Simulation summary

Compound	Space group	Method	Calculated band gap [eV]
Ca2LaYGa4Si4	C2/m	r²SCAN+SOC	0.00
Hf6GaBi2	P-62m	LAK	0.00